Calculated properties

Within DFT-PBEsol, the band of the symmetric Si-O stretch of O bonded to two Si (mixed with the motion of the slab's own bonds; one mode per cell) at the reacting site after the step O-H* + SiPh(OMe)3 → O-SiPh(OMe)2* + MeOH on α-cristobalite SiO2(101) with 4.9 single silanols per nm² (1.6 nm² cell) (remark: not checked against measurements; another conformer than in r2SCAN+rVV10; the product may have lower forms; less sure, as it couples to atoms that were held) is found to have an infrared intensity (per cell, field normal to the surface) of 2.3 km/mol.